{"formula": "gaseous SnCl2I⁺", "case": "singlet, cation of: dichloroiodotin", "xc": "ωB97X-D3(BJ)", "Sn–Cl distance (center to ligand) [angstrom]": 2.228, "interatomic distance d(Sn-I) [angstrom]": 2.528, "Cl–Sn–Cl angle [degrees]": 114, "Cl–Sn–I angle [degrees]": 123}
{"formula": "Rh(cyclo[CCH₂CH₂CHCHCH₂CH₂CH]) adsorbed at the (211) face of Rh", "xc": "rev-vdW-DF2", "remark": "this method missed its lab check", "formation energy referenced to solid Rh and gas-phase CH₄ and H₂ [eV]": 6.00}
{"formula": "H_i near the a-Al₂O₃/a-InGaZn₄O₇ interface", "case": "1.5 Å into the amorphous Al2O3 from interface 2, bonded to 1 O at charge +1, bonded to 2 Al at charge -1", "xc": "TASK", "remark": "one site in one model; a metastable level in HSE06; the same calculation in HSE06 missed its lab check", "thermodynamic charge-state transition energy (0/-1) measured from the valence band top of amorphous InGaZn₄O₇ [eV]": 0.38}
{"formula": "a-InGaZnO₄ at a low density of 5.53 g/cm³", "case": "O atom (bonded to 2 Ga and 1 Zn at 1.83 to 1.97 Å), defect-free, quenched sample 2", "xc": "HSE06 on r2SCAN geometries", "remark": "such values missed their lab check; a learned potential made the glass", "¹⁷O quadrupolar coupling constant C_Q [MHz]": 5.77}
{"formula": "H adsorbed on clean Ir(100), coverage 0.9 nm⁻²", "case": "reaction 1/2 H2(g) → H(surface), 1.18 nm² cell", "xc": "rev-vdW-DF2//r2SCAN+rVV10", "remark": "r2SCAN+rVV10 missed its lab check", "mean ΔE_rxn from zero up to this coverage [eV]": -0.63}
{"formula": "thermal ALD of CuAl2 on Al-terminated θ-CuAl2(001) from [Cu(iPr-amd)]2, then Al(N(CH3)2)3, then H2", "case": "doses: 10 Pa for 2 s then 100 Pa for 10 s then 100 Pa for 10 s, with 5 s purges, iPr-amd: N,N'-diisopropylacetamidinate", "xc": "a mean-field microkinetic model on r2SCAN+rVV10//rev-vdW-DF2 (worse than guessing on published processes)", "remark": "this model missed its lab check; the precursor already loosens a ligand as it lands; the model has no sink for the precursor's carbon, so any that stays limits growth; saturation is unsure, as dense layers rebuild the surface; no growth of CuAl2, with solid AlN favoured; that may be false, as this functional puts deposition too far uphill; not yet steady; a gap in growth may be false, as a full layer can jam in the model", "net growth per cycle (GPC) of Al at 300 °C [atoms/nm²]": 0.00, "net growth per cycle (GPC) of Cu at 300 °C [atoms/nm²]": 0.0056, "net growth per cycle (GPC) of Al at 400 °C [atoms/nm²]": 0.00, "net growth per cycle (GPC) of Cu at 400 °C [atoms/nm²]": 0.011}
{"formula": "gaseous Ir(CO)", "case": "name: carbonyliridium", "xc": "ωB97X-D3(BJ)", "vibrational zero-point energy [eV]": 0.223}
{"formula": "Si-C bond breaking by HF in the water-solvated Si(OH)₃-CH₃ cluster model of a low-permittivity organosilicate", "case": "3 further explicit waters, etchant at 1 mol/L, associative path", "xc": "LC-ωPBE-D3(BJ)/SMD//B3LYP-D4", "remark": "this method missed its lab check; the change with temperature is unreliable", "log₁₀(k_TST/s⁻¹) per bond (80 °C, [etchant] = 1 M)": -13.1}
{"formula": "YPt₂Sn", "sg": "P6₃/mmc", "case": "r2SCAN structure", "xc": "LAK + Boltzmann transport with a constant mean free path", "remark": "the same calculation in r2SCAN missed its lab check; so anisotropic that a polycrystal's value can lie far from the mean", "ordinary low-field Hall coefficient R_H for B ∥ a at 295 K (negative for electrons) [×10⁻¹⁰ m³/C]": 2.79, "295 K low-field ordinary Hall coefficient (B along c, electrons negative, holes positive) [×10⁻¹⁰ m³/C]": 4.71, "ordinary R_H at 295 K (low-field limit, directional average, negative if electron-like) [×10⁻¹⁰ m³/C]": 3.43}
{"formula": "rutile tin(IV) oxide", "sg": "P4₂/mnm", "case": "hafnium-for-tin substitution (HfSn), neutral, 1e20 defects/cm³", "xc": "PBEsol (partly with r2SCAN force constants) + T-matrix and Boltzmann transport", "remark": "the same calculation in r2SCAN missed its lab check", "average phonon-defect relaxation rate 1/τ at 1.5 THz, force-constant change only [ns⁻¹]": 0.14, "average phonon-defect relaxation rate 1/τ at 2 THz, force-constant change only [ns⁻¹]": 1.1, "average phonon-defect relaxation rate 1/τ at 3 THz, force-constant change only [ns⁻¹]": 29, "average phonon-defect relaxation rate 1/τ at 4 THz, force-constant change only [ns⁻¹]": 12, "average phonon-defect relaxation rate 1/τ at 6 THz, force-constant change only [ns⁻¹]": 9.3, "average phonon-defect relaxation rate 1/τ at 8 THz, force-constant change only [ns⁻¹]": 25}
{"formula": "an isolated pair of neutral Sc and Sn atoms", "case": "lowest electronic state found, relative to the separate atoms", "xc": "scalar-relativistic Hartree-Fock", "remark": "not checked against measurements", "V(r = 2 Å) [eV]": 4.729, "V(r = 2.2 Å) [eV]": 1.749, "V(r = 2.4 Å) [eV]": 0.166}
{"formula": "gaseous CFBrI", "case": "name: bromofluoroiodomethyl radical", "xc": "ωB97X-D3(BJ)", "harmonic wavenumber of normal mode 1 of 6 in order of increasing frequency [1/cm]": 149, "harmonic wavenumber of normal mode 2 of 6 in order of increasing frequency [1/cm]": 291, "harmonic wavenumber of normal mode 3 of 6 in order of increasing frequency [1/cm]": 355, "harmonic wavenumber of normal mode 4 of 6 in order of increasing frequency [1/cm]": 436, "harmonic wavenumber of normal mode 5 of 6 in order of increasing frequency [1/cm]": 834, "harmonic wavenumber of normal mode 6 of 6 in order of increasing frequency [1/cm]": 1182}
{"formula": "gas-phase reaction HfCl4 → HfCl3 + Cl", "xc": "ωB97M-V//PBE0-D3(BJ)", "remark": "not checked against measurements", "Δ_rH(298 K) [kJ mol⁻¹]": 503.4}
{"formula": "scandium trialuminide (Al₃Sc)", "sg": "Pm3̄m", "case": "suspended (100)-oriented film, 1.02 nm in thickness,, 5 atomic layers, both faces Al-terminated, with 6 F atoms/nm² adsorbed in an ordered layer on the top face, 300 K, current along [010], by projection on atomic spheres", "xc": "r2SCAN", "relative contribution of adsorbed fluorine to the ballistic conductance [%]": 3.6, "relative contribution of atomic layer 1 from the top (aluminum) to the ballistic conductance [%]": 15.2, "proportion of the total ballistic conductance G_bal on the Al and Sc atoms of plane 2 from the top [%]": 32.5, "relative contribution of atomic layer 3 from the top (aluminum) to the ballistic conductance [%]": 9.1, "proportion of the total ballistic conductance G_bal on the Al and Sc atoms of plane 4 from the top [%]": 27.9, "relative contribution of atomic layer 5 from the top (aluminum) to the ballistic conductance [%]": 11.7}
{"formula": "amorphous ternary oxide containing indium and zinc in a mole ratio of 2 to 1", "case": "O atom (bonded to 4 In; 3.08 Å from the defect) at an O vacancy (charge +2; the missing O was bonded to 3 In; nearest metals In at 2.2 Å, In at 2.4 Å, In at 2.6 Å, In at 3.2 Å and Zn at 3.3 Å)", "xc": "r2SCAN", "remark": "such values missed their lab check; a learned potential made the glass", "¹⁷O quadrupolar coupling constant C_Q [MHz]": -2.69, "asymmetry parameter η of the electric field gradient tensor": 0.51}
{"formula": "zinc telluride (ZnTe)", "sg": "F4̄3m", "case": "shear displacement of 1/6[112̄] across the (111) slip plane, in the glide set, with 2×10²⁰ free holes per cm³", "xc": "HSE06 on r2SCAN geometries", "remark": "not checked against measurements", "γ_usf with in-plane atomic positions held fixed and relaxation along the plane normal [mJ/m²]": 568, "generalised stacking fault energy at complete slip, with relaxation restricted to the normal direction [mJ/m²]": 16.7}